Simulation summary

Task: estimate the r²SCAN result for AlPO4 in Cc.
Answer: computed Eg 6.37 eV
Experiment gives AlPO4 (phase not stated) an optical gap of 8.1 eV.

Q: What does r²SCAN give for Cd2P2O7 in P-31m?
A: The net magnetic moment μ is 0.00 μB/atom.

Task: estimate the GGA-PBE result for sulfamide (O2N2H4S) in Fdd2.
Answer: average volume per atom 10.8 Å³ per atom

Q: What does r²SCAN give for SrLaRu4As4 in P4/mmm?
A: The theoretical density is 7.92 g/cm^3, the energy relative to competing phases is 12 meV atom⁻¹, the cohesive energy of the solid is 5.05 eV per atom and the density of states at the Fermi energy is 0.56 per eV per atom.